Within r2SCAN, interstitial Cu in C (Fd-3m) (charge +1) is found to have a nearest-neighbor Cu–C distance (4 C atoms) of 1.74 Å and a d(Cu–C) for the 5th–10th nearest C atoms of 1.92 Å.